Calculated properties

Pb6S5Te in P-3m1, Bi substituting for S (site 2 of 3), 1 in 15
functional: DFT-HSE06
calculated widest gap in the density of states around EF: 0.617 eV
calculated electronic gap between occupied and empty levels: 0.000 eV

Hf3VO8 in C2/m, neutral O vacancy (site 1 of 3), 36-atom cell, from the pure elements
functional: r2SCAN+rVV10
remark: doubtful: it includes the strain energy of another functional's geometry
defect formation energy: 5.10 eV

Y₂OBr₂ in C2/m, no. 12, two-dimensional crystal, 1 layer
functional: DFT (LDA)
CBM depth below vacuum: 4.42 eV

Sc5SnBi4 in I4/m, Pb substituting for Bi, 1 in 12
functional: TASK
DOS within ~0.4 eV of EF: 0.307 states/eV per atom

AuAsTe in Pca21, sheet, 1 layer
functional: v2-sregTM
CBM depth below vacuum: 4.05 eV

Y4Ir2Pd in R-3m, (10-11) surface, 4.1 Å film
functional: DFT-r2SCAN
DOS within ~0.2 eV of EF: 0.703 states/eV per atom

Cd₂P₃I in C2/c, no. 15, (0 1 0) surface, 13.9 Å film
functional: DFT-HSE06
mean NN distance: 2.450 Å
slab thickness between the outermost nuclei: 13.39 Å
separation of the closest pair of atoms: 2.163 Å

Mo₅S₆Se₄ in Cm, no. 8, neutral sulfur self-interstitial (Sᵢ), 30-atom cell, from the pure elements
functional: HSE06+D3(BJ)
remark: doubtful: it includes the strain energy of another functional's geometry
defect formation energy: 2.81 eV

CaB2S4 in Cccm, Sc substituting for Ca, 1 in 6
functional: DFT-r2SCAN
cell parameter a: 5.166 Å
lattice parameter b: 9.781 Å
unit-cell parameter c: 9.810 Å
average distance from the dopant site to its 8 nearest neighbors: 2.870 Å
relative change in volume per atom: -1.729 %

TiAg₃Zn₁₂ in P4/mmm, no. 123, zinc-site aluminum (Al_Zn) (site 2 of 5), 8.33% Al
functional: DFT-HSE06
remark: doubtful: it relaxed to a cell whose proportions differ from the given one's by over 8%
DOS within ~0.4 eV of EF: 0.248 states/eV per atom

Sn₃Te in P4/mmm, no. 123, (1 1 0) surface, 12.3 Å film
functional: DFT-r2SCAN
work function: 4.05 eV

PtNi₂Cu₅ in I4/mmm, no. 139, (1 0 0) surface, 3.6 Å film
functional: DFT-HSE06
remark: doubtful
work function: 4.57 eV

In3GaAl4Sb7As in Pm
functional: vdW-DF2
cell volume per atom: 34.2 Å³ per atom

TiTaAl₄ in Cmcm, no. 63
functional: MACE-MPA-0 (machine-learned potential)
compression modulus: 145 GPa

V₃Ru in Cmcm, no. 63
functional: r2SCAN+SOC
DOS within ~0.4 eV of EF: 0.656 states/eV per atom

RbSbTe₂ in R3m, no. 160
functional: DFT-PBEsol
remark: without LO-TO splitting
highest phonon wavenumber at q = 0 (without LO–TO splitting): 154 1/cm

PdAg₃ in P6₃/mmc, no. 194
functional: MS-B86bl
DOS within ~0.4 eV of EF: 0.294 states/eV per atom

WReS2Se2 in Cm
functional: DFT (LDA)
formation energy from the elements: -0.58 eV atom⁻¹

MgLaRhSi₂ in I4̄m2, no. 119, (1 0 0) surface, 4.1 Å film
functional: DFT-r2SCAN
work function: 2.91 eV

Al₂Te₅ in I4/m, no. 87
functional: PBEsol+D3(BJ)
conduction-band effective mass: 0.74 m₀

Ag2TlAsS4 in I222, (010) surface, 13.6 Å film
functional: DFT-PBEsol
specific surface energy: 0.16 J/m^2

NbS (niobium monosulfide) in P3̄m1, no. 164, niobium-site tin (Sn_Nb), 1 in 18
functional: DFT-HSE06
DOS within ~0.4 eV of EF: 0.460 states/eV per atom

Fe2CoAl in F-43m, (110) surface, 8.0 Å film
functional: DFT-HSE06
net spin moment: 1.75 μB/atom

NbNi₄ in Imma, no. 74
functional: DFT-PBEsol
DOS within ~0.2 eV of EF: 0.535 states/eV per atom
isotropic shear modulus μ (Hill approximation): 77.15 GPa
Hill-averaged Young's modulus: 208.3 GPa
ν_VRH: 0.350
longitudinal acoustic velocity (polycrystalline average): 5.984 km s⁻¹
polycrystalline transverse sound velocity: 2.875 km s⁻¹

nevskite (BiSe) in P-3m1, Cd substituting for Bi (site 2 of 3), 1 in 18
functional: r2SCAN+D3(BJ)
remark: doubtful: the moment doesn't fit the electron count, so bands are partly filled on this k-mesh
total spin moment per cell: 0.556 Bohr magnetons
maximum spin magnetic moment on a single atom: 0.054 Bohr magnetons

Ta5Ru in P4/mmm
functional: DFT-r2SCAN
cell parameter a: 3.221 Å
unit-cell parameter c: 9.941 Å
density: 16.20 g/cm^3
mean NN distance: 2.802 Å
separation of the closest pair of atoms: 2.770 Å

Cs₂PdH₂ in Pnnm, no. 58, (0 0 1) surface, 13.6 Å film
functional: r2SCAN+SOC
CBM depth below vacuum: 1.03 eV

Mg₄LaY in F4̄3m, no. 216
functional: DFT (LDA)
DOS within ~0.4 eV of EF: 1.057 states/eV per atom

PtZn₃ in Pmmn, no. 59
functional: DFT-HSE06
calculated bandgap energy: 0.00 eV

PdAgSn₄ in P4/mmm, no. 123
functional: DFT-r2SCAN
cell volume per atom: 24.1 Å³ per atom

Rb₂NaMnH₆ in P3̄m1, no. 164, (112̄0) surface, 11.9 Å film
functional: revTPSS
CBM depth below vacuum: 1.83 eV

TiMo₃Te₈ in Pmm2, no. 25, neutral molybdenum monovacancy (V_Mo) (site 2 of 3), 24-atom cell
functional: DFT-HSE06
DOS within ~0.4 eV of EF: 0.461 states/eV per atom